Crystal, Symmetry, Functional, Result
FeMo6Se8, P1, r²SCAN, mean Bader charge (Fe) 0.85 e; mean Bader charge (Mo) 0.82 e; mean Bader charge (Se) -0.72 e
rhombohedral LaI2F, R3m, r2SCAN shifted to the HSE06 gap with spin–orbit coupling, refractive index at 589 nm (across c) 2.14; refractive index at 589 nm (along c) 2.20
Nb2Co2InSb, I-42d, r²SCAN, r2SCAN gap without the coupling 0.82 eV
rhombohedral Na2TlPuCl6, R3, r2SCAN+rVV10, site moments (Pu) 4.71 μB
HfZr5, P6/mmm, r²SCAN, shear modulus 55.2 GPa; Young's modulus 140 GPa; Poisson ratio 0.27; density 7.67 g/cm³; hydrostatic bulk modulus 100 GPa; universal anisotropy index 0.28
C6H16MgO8, P21/c, r2SCAN+rVV10, bulk modulus 28 GPa
orthorhombic CaBiCr2O6, Pmn2_1, HSE, sizes of the largest moments within atomic spheres (Cr) 2.31 μB; sizes of the largest moments within atomic spheres (O) 0.11 μB
trigonal Y2NiPt3In2, P3m1, r²SCAN, interband ε2 (3 eV) 9.2; interband ε2 (5 eV) 7.4